formula, theory, Bader charge on the adsorbate (net) [e], ΔΦ (after minus before adsorption) at one adsorbate per 1.35 nm² [eV], upper end of the adsorbate's harmonic vibrational spectrum [cm-1]
cyclo[C(C)CCCHCHCH] adsorbed on Ru(10-15), rev-vdW-DF2, -1.25, -0.41, 3087